Computed values

[DFT-r2SCAN] (100) FePtSb₆ surface (Pn3̄, No. 201), no spin (remark: may be polar): specific surface energy = 0.90 J m⁻²
[r2SCAN+rVV10] TlAgTe2 (I-42d), (114) surface: specific surface energy = 0.37 J m⁻²
[r2SCAN+rVV10] (100) CsHg₂Cl₅ surface (P2₁/m, No. 11): specific surface energy = 0.22 J m⁻²
[r2SCAN+U] FeSbO4 (I41md), (310) surface (remark: may be polar): specific surface energy = 1.47 J m⁻²
[r2SCAN+rVV10] TlHg2Cl5 (P21/m), (11-1) surface: specific surface energy = 0.25 J m⁻²
[DFT-r2SCAN] (303̄1) MnCo₆As₄ surface (P6̄m2, No. 187): specific surface energy = 1.25 J m⁻²
[DFT-r2SCAN] (101̄2) SrGe₈O₂ surface (P3̄m1, No. 164): specific surface energy = 1.05 J m⁻²
[r2SCAN+rVV10] (12̄0) Bi₂OF₄ surface (P1̄, No. 2): specific surface energy = 0.47 J m⁻²